First-principles data

Q: What does LDA give for TiAg (P4/nmm) (constrained to the TiCu lattice)?
A: The density of states within about 0.2 eV of the Fermi energy is 0.454 states/eV per atom and the ⟨vF⟩ is 4.945 10⁵ m/s.

Q: What does MACE-MPA-0 (machine-learned potential) give for RuNiGe4 (R-3m)?
A: The elastic constant C44 is 26.20 GPa, the Poisson's ratio νH in the Hill approximation is 0.400, the polycrystalline longitudinal sound velocity is 4.575 km/s, the S-wave velocity of the polycrystalline material is 1.871 km/s and the Debye temperature ΘD from the average sound velocity is 247.4 K.

Task: estimate the PBE result for Hf2ZrNb2N5 (R-3m) ((0001) biaxial strain, ε = -1%).
Answer: unit-cell edge length a 3.143 Å, unit-cell parameter c 39.54 Å, theoretical density 10.37 g cm⁻³, average nearest-neighbor distance 2.233 Å, min. N–1NN distance 2.221 Å and largest N–ligand distance in the first coordination shell 2.309 Å

Task: estimate the rev-vdW-DF2 result for NbSnSe2Te2 (P2/m) ((001) biaxial strain, ε = -3%).
Answer: density of states within about 0.2 eV of the Fermi energy 0.462 states/eV per atom, strain energy 11.76 meV/atom and mean biaxial stress (tension positive) -2.334 GPa